Simulation summary

Calculations on beryllium diffusion along Si¹⁺-O-Si⁴⁺ in model C of the Si(110)/SiO2 interface (across path 10, Si-O-Si bond angle 135°) with HSE06 (VASP, on relaxed structures) yield a formation energy relative to the atom in crystalline Si of -0.995 eV and a migration barrier of 2.32 eV.